compound & space group & case & functional & remark & result & lab value \\
\hline
Lu2Pd2Ge & Immm, No. 71 & - & HSE06 & - & mean density of states in a window of roughly ±0.2 eV centred on EF 0.439 states/eV per atom & - \\
Ca2PdZn3 & R-3m, No. 166 & - & PBEsol & - & mean density of states in a window of roughly ±0.2 eV centred on EF 0.584 states/eV per atom; Hill shear modulus 30.67 GPa; Young's modulus E in the Hill approximation 80.00 GPa; elastic modulus C11 103.2 GPa; elastic modulus C12 47.87 GPa; elastic modulus C13 47.73 GPa & - \\
CaCo2Si2 & I4/mmm, No. 139 & +3% strain along the [110] axis, no transverse cell relaxation & PBEsol & - & mean density of states in a window of roughly ±0.2 eV centred on EF 0.497 states/eV per atom; energy difference ΔE with respect to the unstrained lattice 10.45 meV/atom; σ (uniaxial, tension positive) 7.194 GPa & - \\
TaPt & Cmcm, No. 63 & +3% (010) biaxial strain & BEEF-vdW & - & mean density of states in a window of roughly ±0.2 eV centred on EF 0.935 states/eV per atom; mean Fermi velocity ⟨vF⟩ 3.145 10⁵ m/s; energy difference ΔE with respect to the unstrained lattice 28.50 meV/atom; average in-plane stress (tensile positive) 8.643 GPa & - \\
ZrTaSi & P4/nmm, No. 129 & - & TM & - & mean density of states in a window of roughly ±0.2 eV centred on EF 0.437 states/eV per atom & - \\
Ti2VPt & P4/mmm, No. 123 & using the Hf2VPt cell parameters & rev-vdW-DF2 & - & mean density of states in a window of roughly ±0.2 eV centred on EF 1.200 states/eV per atom; mean Fermi velocity ⟨vF⟩ 2.953 10⁵ m/s & - \\
RuPt2 & Immm, No. 71 & - & r2SCAN+rVV10 & - & mean density of states in a window of roughly ±0.2 eV centred on EF 1.470 states/eV per atom; mean Fermi velocity ⟨vF⟩ 3.640 10⁵ m/s & - \\
Hf2RuN & Immm, No. 71 & - & MN15-L & - & mean density of states in a window of roughly ±0.2 eV centred on EF 0.715 states/eV per atom; mean Fermi velocity ⟨vF⟩ 3.169 10⁵ m/s & - \\
MgSc2Zr & P4/mmm & - & PBEsol & - & mean density of states in a window of roughly ±0.2 eV centred on EF 1.149 states/eV per atom; mean Fermi velocity ⟨vF⟩ 2.224 10⁵ m/s; Hill shear modulus 31.44 GPa; Young's modulus E in the Hill approximation 80.09 GPa; elastic modulus C11 105.9 GPa; elastic modulus C12 27.44 GPa & - \\
Pd2In3 & P-3m1, No. 164 & -1.6% (0001) biaxial strain & PBEsol & - & mean density of states in a window of roughly ±0.2 eV centred on EF 0.279 states/eV per atom & - \\
LaSr2Ca3 & P4/mmm & - & PBEsol+D3(BJ) & - & mean density of states in a window of roughly ±0.2 eV centred on EF 1.355 states/eV per atom & - \\
Ti2Pb & P6_3/mmc, No. 194 & - & r2SCAN+SOC & doubtful: the average over energy may be far from the value at the Fermi level itself, and can even change the other way & mean density of states in a window of roughly ±0.2 eV centred on EF 0.635 states/eV per atom & - \\
Cu4As & I4/m, No. 87 & -1.2% uniaxial strain parallel to [110] & r²SCAN & - & mean density of states in a window of roughly ±0.2 eV centred on EF 0.285 states/eV per atom; energy difference ΔE with respect to the unstrained lattice 0.462 meV/atom; σ (uniaxial, tension positive) -1.023 GPa & - \\
NbNi8 & I4/mmm, No. 139 & - & r²SCAN & - & mean density of states in a window of roughly ±0.2 eV centred on EF 0.981 states/eV per atom; DOS spin polarization near EF -61.38 %; maximum spin magnetic moment on a single atom 0.433 Bohr magnetons & - \\
La2AlSi & Amm2, No. 38 & - & HSE12 & - & mean density of states in a window of roughly ±0.2 eV centred on EF 0.659 states/eV per atom; mean Fermi velocity ⟨vF⟩ 3.544 10⁵ m/s & - \\
L12 Ni3Co & - & - & HSE06 & - & mean density of states in a window of roughly ±0.2 eV centred on EF 0.366 states/eV per atom; DOS spin polarization near EF -33.57 %; maximum spin magnetic moment on a single atom 2.143 Bohr magnetons & Ni3Co (Fm-3m): ordered moment = 1.9 μB (for Co, neutron diffraction) \\